| compound | space group | system | functional | remark | result |
|---|---|---|---|---|---|
| gaseous IrS2 | - | name: iridium disulfide | B2GP-PLYP-D3(BJ)//ωB97X-D3(BJ) | - | electronic energy difference E(quartet) − E(doublet) 0.10 eV |
| the gas-phase dissociation AlHEt⁻ → AlH⁻ + C2H5 | - | - | ωB97M-V//ωB97X-D3(BJ) | not checked against measurements | reaction energy for dissociation at 0 K 2.57 eV |
| gaseous MnCp(NH2) | - | name: amido(cyclopentadienyl)manganese | ωB97M-V//ωB97X-D3(BJ) | not checked against measurements | vertical IE 7.47 eV; IE_ad 7.30 eV; vertical electron affinity EA_v 0.06 eV; adiabatic electron affinity 0.25 eV; vertical detachment energy of the anion 0.52 eV |
| Mo(N(CH3)2)4 adsorbed on Mo(110) | - | - | rev-vdW-DF2 | this method missed its lab check; some starts fell apart, so it may be short-lived | surface binding energy of the adsorbate, Eb (negative if bound) -4.01 eV; formation energy (reference phases: Mo(s), CH₄(g), NH₃(g), H₂(g)) 5.19 eV |
| dipolar dissociation (DD) channel e⁻ + W(CO)₂(NO) → [NO]⁻ + [W(CO)₂]⁺ + e⁻ (gas phase) | - | - | r²SCAN-D4//ωB97X-D3(BJ) | not checked against measurements; a ground state's spin is unsure | Eth (thermochemical, 0 K) 10.87 eV |
| Y₃Rh₃Ga₈ | Immm | r2SCAN structure, axes a < b < c | r2SCAN | - | ballistic-limit conductance per cross-sectional area, current crossing the (001) plane 0.269 ×10¹⁵ S/m²; ballistic-limit conductance per cross-sectional area, current crossing the (100) plane 0.382 ×10¹⁵ S/m²; ballistic-limit conductance per cross-sectional area, current crossing the (010) plane 0.423 ×10¹⁵ S/m²; ballistic-limit conductance per cross-sectional area, current crossing the (110) plane 0.390 ×10¹⁵ S/m²; ballistic-limit conductance per cross-sectional area, current crossing the (101) plane 0.380 ×10¹⁵ S/m²; ballistic-limit conductance per cross-sectional area, current crossing the (011) plane 0.382 ×10¹⁵ S/m² |
| aqueous Ge(GeH₃)F₂-H + HF₂⁻ reaction (Ge–H scission in a cluster model of Ge) | - | 3 further explicit waters, etchant at 1 mol/L, associative path | PBE0-D3(BJ)/SMD//B3LYP-D4 | this method missed its lab check; no saddle was found, so a constrained structure stands in for it | first transition-state free energy referenced to the reactants at infinite separation (germanium–fluorine bond formation, 25 °C) 32.0 kJ/mol |
| glassy InGaZnO₄ | - | O atom (bonded to 1 In, 1 Ga and 1 Zn; 3.19 Å from the defect) at interstitial H (charge +1; as a hydroxyl; nearest metals Ga at 2.5 Å, Ga at 2.6 Å, In at 2.6 Å, Ga at 2.9 Å and Zn at 3.1 Å) | HSE06 on r²SCAN geometries | such values missed their lab check; a learned potential made the glass | C_Q(¹⁷O) 4.04 MHz |
| non-crystalline SiOCN with 11 atom % H (represented by Si₄₀O₄₀N₁₈C₁₀H₁₄) | - | reaction Si-N + HF → Si-F + H-N of one molecule with one Si-N bond, at one 1.72 Å bond picked as typical, with the attacked Si bonded to 2 O and 2 N, and the leaving N to 3 Si at angles of 118° and 118° to the bond, with the molecule beside it, before it reacts | r²SCAN+rVV10 | the glass is a bond-switching model | Bader atomic charge Q of the attacked silicon centre 3.19 e; QTAIM charge of the leaving N atom -2.33 e; Bader charge q of the F from the incoming molecule -0.80 e; transferred-H Bader charge 0.70 e |
| the gas-phase dissociation InCl3(py) → InCl2(py) + Cl | - | py: pyridine | r²SCAN-D4//ωB97X-D3(BJ) | not checked against measurements | 0 K bond dissociation energy 3.95 eV |
| SiHI on tetragonal WSi₂(112) with Si termination | - | - | rev-vdW-DF2 | - | Bader charge on the adsorbate (net) 0.02 e; ΔWF on adsorption, 1.24 nm² per adsorbate 0.14 eV; top harmonic vibrational frequency of the adsorbed species 2113 cm⁻¹ |
| otherwise H-covered Si(110) | - | band of the Si-Si stretch of SiH3 bonded to Si (mixed with the motion of the slab's own bonds; Si-Si stretch of SiH2 bonded to two Si; one mode per cell) at the reacting site before the step Si2H5* → SiH* + SiH4(g) (at two bonded surface atoms (Si-Si2H5 and Si-H)), 1.3 nm² cell | r²SCAN+rVV10 | less sure, as it couples to atoms that were held | harm. freq. 410 cm⁻¹ |
| wurtzite GaN | P63mc | interstitial O | r²SCAN with HSE06 band edges | a lower state may be missing; the host's gap may be too narrow | (1+/0) CTL above the VBM 1.17 eV; (1+/0) CTL below the CBM 2.04 eV; (0/2-) CTL above the VBM 2.68 eV; (0/2-) CTL below the CBM 0.53 eV |
| neutral La atom interacting with a neutral Hg atom in vacuum | - | lowest electronic state found, relative to the separate atoms | scalar-relativistic LDA | not checked against measurements | interaction potential at an internuclear distance of 0.4 Å 9369.5 eV; interaction potential at an internuclear distance of 0.45 Å 6566.2 eV; interaction potential at an internuclear distance of 0.5 Å 4755.2 eV; interaction potential at an internuclear distance of 0.6 Å 2622.6 eV; interaction potential at an internuclear distance of 0.7 Å 1508.8 eV; interaction potential at an internuclear distance of 0.8 Å 913.0 eV |
| surface-hydroxylated m-HfO₂(1̄11) (2.3 OH_t and 2.3 OH_br per nm²) | - | C atom (bonded to H, N and 2 C; one of 2 alike) of intact adsorbed SiH3(NiPr2), coverage 0.76 per nm² | r²SCAN+rVV10 | - | C–H bond length 1.09 Å; C–N bond length 1.49 Å; smallest bond length d(C–C) 1.52 Å; upper end of the C–C bond-length range 1.53 Å; perpendicular height above the outermost heavy atom of the adsorbate-free substrate 2.4 Å |
| O vacancy in amorphous HfO₂ stack with Ru(0001) electrodes | - | 7.5 Å from the electrode's outer plane at interface 1, in the amorphous HfO2, at a site bonded to 3 Hf, 10.5×10¹³ per cm² | r2SCAN | one site in one model; the defect moves or rebonds away from this site | defect charge state q at the Fermi level of the electrode 2 e; number of electrons transferred from the defect to the electrode (Bader) 0.76; minimum Hf-Hf distance across the vacant site 3.60 Å |